Computed values

Task: estimate the r2SCAN result for tetragonal calcium scandium bismuth oxide (Ca₂Sc₄Bi₃O₂) in #139.
Answer: average Bader charge of Ca 1.39 e, average Bader charge of Sc 1.49 e, average Bader charge of Bi -1.91 e and average Bader charge of O -1.51 e

Q: What does r2SCAN give for triclinic lithium technetium oxide (LiTcO₄) in #2?
A: The average Bader charge of Li is 0.92 e, the average Bader charge of Tc is 2.63 e and the average Bader charge of O is -0.89 e.

Task: estimate the r2SCAN+rVV10 result for monoclinic rubidium telluride (RbTe₆) in #15.
Answer: average Bader charge of Rb 0.78 e and average Bader charge of Te -0.13 e

Task: estimate the r2SCAN result for orthorhombic intermetallic V₆MnRu in #38.
Answer: average Bader charge of V 0.43 e, average Bader charge of Mn -0.82 e and average Bader charge of Ru -1.75 e

Q: What does r2SCAN+rVV10 give for C14H7F4NO in P-1?
A: The average Bader charge of C is 0.33 e, the average Bader charge of H is 0.07 e, the average Bader charge of O is -1.15 e, the average Bader charge of N is -1.26 e and the average Bader charge of F is -0.67 e.

Q: What does r2SCAN give for orthorhombic palladium copper silicide (Pd₂Cu₅Si) in #55?
A: The average Bader charge of Pd is -0.56 e, the average Bader charge of Cu is 0.10 e and the average Bader charge of Si is 0.63 e.

Task: estimate the r2SCAN result for monoclinic strontium niobium fluoride (SrNbF₆) in #5.
Answer: average Bader charge of Sr 1.77 e, average Bader charge of Nb 2.74 e and average Bader charge of F -0.75 e

Task: estimate the r2SCAN result for monoclinic Sc₂Hf₄C₃S₃ in #15.
Answer: average Bader charge of Sc 1.68 e, average Bader charge of Hf 1.91 e, average Bader charge of C -2.25 e and average Bader charge of S -1.42 e

Task: estimate the r2SCAN result for CeRh2 in Fd-3m.
Answer: average Bader charge of Ce 1.34 e and average Bader charge of Rh -0.67 e

Task: estimate the r2SCAN result for tetragonal titanium nickel silicide (Ti₃Ni₁₂Si) in #123.
Answer: average Bader charge of Ti 1.46 e, average Bader charge of Ni -0.40 e and average Bader charge of Si 0.39 e

Q: What does r2SCAN+rVV10 give for triclinic C₅H₉Al₃FN₂O₁₂P₃ in #2?
A: The average Bader charge of F is -0.91 e.

Q: What does r2SCAN+U give for triclinic SrMo₃(BO₃)₄ in #1?
A: The average Bader charge of Sr is 1.68 e, the average Bader charge of Mo is 2.19 e, the average Bader charge of B is 2.42 e and the average Bader charge of O is -1.50 e.

Q: What does r2SCAN give for NbIr7 in Fm-3m?
A: The average Bader charge of Nb is 1.62 e and the average Bader charge of Ir is -0.23 e.

Q: What does r2SCAN give for SrMg2Cu2Sn2 in R-3m?
A: The average Bader charge of Sr is 1.39 e, the average Bader charge of Mg is 1.52 e, the average Bader charge of Cu is -0.70 e and the average Bader charge of Sn is -1.52 e.

Task: estimate the r2SCAN result for Sr2Mg2Zn15 in R-3m.
Answer: average Bader charge of Sr 1.29 e, average Bader charge of Mg 1.49 e and average Bader charge of Zn -0.37 e

Task: estimate the r2SCAN result for tetragonal LaNiCuGaSn in #129.
Answer: average Bader charge of La 1.53 e, average Bader charge of Ni -0.69 e, average Bader charge of Cu -0.45 e, average Bader charge of Ga -0.31 e and average Bader charge of Sn -0.08 e